DFT results

Q: What does AMSET without the carriers' screening of phonons (r²SCAN's bands fitted to HSE06's, with spin-orbit coupling) give for Y2BeO4 (Pnma)?
A: The electron mobility at 900 K (AMSET) is 5 cm²/(V s), the peak n-type thermoelectric power factor S²σ at 900 K from AMSET is 1.6 μW/(cm K²), the AMSET-predicted Seebeck coefficient α at 900 K for 10¹⁹ cm⁻³ electron doping is -331 μV K⁻¹, the maximum n-type thermoelectric figure of merit at 900 K for an assumed κ_L is 0.13, the electron mobility μ_e at 900 K along the second-highest-mobility axis (AMSET) is 4 cm²/(V s) and the polar optical phonon scattering rate of electrons in the pure crystal at 900 K is 585.4 per ps.